Simulation summary

At the HSE06 hybrid DFT level, interstitial Mo in 4H-SiC [P63mc] (in its lowest form at each charge) (remark: the spin is unsure; not checked against measurements) shows a shift of the defect formation energy on -1.5% hydrostatic volume change, q = +2, Fermi level pinned at the valence band maximum of 316 meV, a shift of the defect formation energy on +1.5% hydrostatic volume change, q = +2, Fermi level pinned at the valence band maximum of -303 meV, a strain-induced shift in formation energy under -2% in-plane biaxial strain on (001), q = +2, EF = E_VBM of 1108 meV, a strain-induced shift in formation energy under +2% in-plane biaxial strain on (001), q = +2, EF = E_VBM of -698 meV, a change in defect formation energy at -1% strain under uniaxial stress along [100] for charge state +2, most favorable orientation, Fermi level at the VBM of 296 meV and a change in defect formation energy at +1% strain under uniaxial stress along [100] for charge state +2, most favorable orientation, Fermi level at the VBM of -136 meV.